Calculations on ISb$_{5}$Sr$_{8}$ (No. 82) with r2SCAN+rVV10 yield a DOS effective mass m$_{d}$* of the conduction band of 3.7 m_e, an effective density of states at the conduction band edge at 300 K of 1.8e+20 cm⁻³, a CB1–CB2 separation of 0.03 eV, a hole mass of 0.64 m_e, a hole density-of-states effective mass of 0.96 m_e and an effective valence band density of states (300 K) of 2.3e+19 cm⁻³.

Calculations on AsBa$_{4}$BiCl$_{2}$ (No. 10) with r2SCAN shifted to the HSE06 gap + spin-orbit coupling yield a long-wavelength limit of the optical refractive index n$_{∞}$ of 2.58, an ion-clamped dielectric constant of 6.65, a n at 589 nm of 2.78, a birefringence Δn at long wavelengths of 0.047, a refractive-index anisotropy at 589 nm of 0.394 and a direct absorption onset at α = 1 μm⁻¹ of 1.08 eV.

Calculations on PPd$_{2}$Sn (No. 62) with r²SCAN yield a mean atoms-in-molecules (AIM) charge on Pd of -0.27 e, a mean atoms-in-molecules (AIM) charge on Sn of 0.61 e and a mean atoms-in-molecules (AIM) charge on P of -0.07 e.

Calculations on Cu$_{2}$Se$_{2}$Sr (No. 139) with r²SCAN yield a basal-plane hole effective mass of 2.7 m_e and a hole effective mass along [001] of 1.2 m_e.

With r2SCAN+U, we obtain for O$_{13}$P$_{3}$V$_{3}$Zn (No. 4) an electric field gradient V$_{zz}$ at Zn of -2.54 ×10²¹ V/m², a Zn-site field-gradient asymmetry parameter of 0.50, an absolute value of the nuclear quadrupole coupling constant of zinc of 7.51 MHz and a highest NQR transition frequency for Zn of 2.15 MHz.

With r²SCAN, we obtain for InPt$_{2}$RhY$_{3}$Zn$_{2}$ (No. 38) a Zn 3d PDOS per atom integrated over occupied states of 10, an occupied Zn 3d band centre relative to E$_{F}$ of -7.19 eV, an In 5s PDOS per atom integrated over occupied states of 1.2, an occupied In 5s band centre relative to E$_{F}$ of -6.09 eV, an In 5p PDOS per atom integrated over occupied states of 2.3 and an occupied In 5p band centre relative to E$_{F}$ of -2.90 eV.

With r²SCAN, we obtain for Sr2PtAg3 (Cm) a bulk elastic modulus of 58 GPa.

Calculations on Ba3WO6 (P21/c) with r²SCAN yield a hole mass along the b-axis of 3.8 m_e, a hole effective mass m$_{h}$* at 14° from the (001) normal of 5.1 m_e and a m$_{h}$* (14° from a) of 8.6 m_e.

Calculations on MnFeZn2 (I4/mmm) with r²SCAN yield a mean atoms-in-molecules (AIM) charge on Mn of 0.39 e, a mean atoms-in-molecules (AIM) charge on Fe of 0.00 e and a mean atoms-in-molecules (AIM) charge on Zn of -0.20 e.

With r2SCAN+rVV10, we obtain for Cs3LaNd2Se6 (C2/m) an energy spacing of the two uppermost valence bands of 0.00 eV.

Calculations on SrMg2AuGe (I4mm) with r²SCAN yield a density of states at the Fermi energy of 0.36 per eV per atom.

Calculations on AgIn (No. 187) with r²SCAN yield a mean atoms-in-molecules (AIM) charge on Ag of -0.20 e and a mean atoms-in-molecules (AIM) charge on In of 0.20 e.

With r²SCAN, we obtain for Rb$_{2}$Cu$_{4}$Cm$_{4}$S$_{9}$ (No. 12) a mean Bader atomic volume of rubidium of 25.8 Å3, a mean Bader atomic volume of copper of 14.1 Å3, an average Bader volume of Cm of 19.1 Å3 and a mean Bader atomic volume of sulfur of 27.2 Å3.

With r²SCAN, we obtain for TiCr2Co9 (R3m) an electric field gradient V$_{zz}$ at Ti of -0.94 ×10²¹ V/m², a Ti-site field-gradient asymmetry parameter of 0.00, an absolute value of the nuclear quadrupole coupling constant of titanium of 5.61 MHz and a highest NQR transition frequency for Ti of 1.20 MHz.

Calculations on Ba$_{2}$I$_{6}$KTl (No. 146) with r2SCAN+rVV10 yield a K 3p PDOS per atom integrated over occupied states of 6.0, a barycentre of the filled part of the K 3p band referenced to the valence band edge E$_{v}$ of -12.70 eV, a Tl 6s PDOS per atom integrated over occupied states of 2.0, a barycentre of the filled part of the Tl 6s band referenced to the valence band edge E$_{v}$ of -3.56 eV, a Tl 6p PDOS per atom integrated over occupied states of 0.9 and a Ba 5p PDOS per atom integrated over occupied states of 6.0.

Calculations on rhombohedral Ir$_{3}$Te$_{8}$ with r2SCAN+rVV10 yield a free-carrier plasma energy without interband screening of 2.44 eV, a minimum principal-axis bare plasma energy ħω_p,min of 1.67 eV, a lowest bulk plasmon energy of 0.57 eV, a spectral width of the transmission window above the plasmon of 0.04 eV, a solar absorptance at zero transmittance of 54 % and a VLT (10 nm film) of 23 %.

With r²SCAN, we obtain for PbTh (No. 141) an imaginary part of the interband dielectric function at 3 eV of 15 and an imaginary part of the interband dielectric function at 5 eV of 11.

With r²SCAN, we obtain for CuZnAuF6 (C2/c) a bulk-to-shear modulus ratio of 3.50, a P-wave velocity V$_{P}$ of 3.84 km s⁻¹, a S-wave velocity V$_{S}$ of 1.75 km s⁻¹, an average acoustic velocity of 1.97 km s⁻¹, a characteristic Debye temperature Θ of 248 K and a κ$_{L}$,min of 0.73 W m-1 K-1.

Calculations on L12 Cu3Ag (Pm-3m) with r²SCAN yield a bulk elastic modulus of 142 GPa.

Calculations on Hf5In (Cmmm) with r²SCAN yield a shear modulus of elasticity of 47.0 GPa, a modulus of elasticity of 123 GPa, a Poisson's ratio ν of 0.31, a density of 12.7 g/cm^3, a B of 106 GPa and an A^U of 2.3.

Calculations on B$_{6}$Ga$_{3}$Ni$_{20}$ (No. 225) with r²SCAN yield a bare plasma frequency ω$_{pl}$ of 3.01 eV, an RMS Fermi velocity of 2.81 ×10⁵ m/s and an interconnect figure of merit ρλ of 16.4 ×10⁻¹⁶ Ω m².

Calculations on ZrInCuTe2Se (No. 63) with HSE yield a computed E$_{g}$^dir of 0.13 eV, a computed fundamental gap including spin–orbit effects of 0.07 eV and a computed lowest direct energy gap with spin–orbit effects of 0.07 eV.

With r²SCAN, we obtain for Au7GaSn2Sb2 (I4/mmm) a spectral width of the indefinite-permittivity range of 0.00 eV and an average interband ε₂ between 800 and 2500 nm of 42.

With r²SCAN, we obtain for Pb2CuNpO8 (C2/m) a shortest Np–O distance of 1.88 Å, a shortest Cu–O distance of 1.90 Å and a shortest Pb–O distance of 2.16 Å.